{"compound": "RuFeK2S6", "space_group": "R3m", "method": "HSE06", "remark": "doubtful: it includes the strain energy of another functional's geometry", "mixing energy relative to KRuS3 and KFeS3 in the R-3m structure [meV atom⁻¹]": -0.952}